First-principles data

[r²SCAN] low-density amorphous InGaZnO₄ (5.24 g/cm³), O atom (bonded to 1 In and 2 Zn at 1.86 to 2.05 Å), pristine, quenched model 3 (remark: such values missed their lab check; a learned potential made the glass): nuclear quadrupole coupling constant C_Q of ¹⁷O = 4.42 MHz, electric-field-gradient (EFG) asymmetry η = 0.24
[HSE06 on r2SCAN geometries] amorphous In-Ga-Zn oxide (In:Ga:Zn = 1:3:2), O atom (bonded to 2 Ga and 1 Zn; 2.58 Å from the defect) at an O vacancy (charge 0; the missing O was bonded to 2 Ga and 1 Zn; nearest metals Ga at 1.5 Å, Ga at 1.8 Å, Zn at 2.7 Å, Ga at 3.4 Å and Zn at 3.5 Å) (remark: such values missed their lab check; a learned potential made the glass): nuclear quadrupole coupling constant C_Q of ¹⁷O = 4.93 MHz